Calculated properties

Task: estimate the r²SCAN result for VRu2Ni (P4/mmm).
Answer: a 3.758 Å, unit-cell edge length c 3.560 Å, calculated density 10.30 g/cm3, mean nearest-neighbor separation 2.588 Å and mean interatomic distance between vanadium and its 12 nearest neighbouring atoms 2.611 Å

Q: What does HSE06 give for Ti2HfIr2CoAlGa (I212121)?
A: The calculated bandgap energy is 0.00 eV.

Q: What does PBEsol give for NaCuP6O16 (C2/m)?
A: The CBM effective mass is 0.69 m0.

Task: estimate the rVV10 result for Ga2S3 (Cmc21).
Answer: CBM effective mass 0.17 m0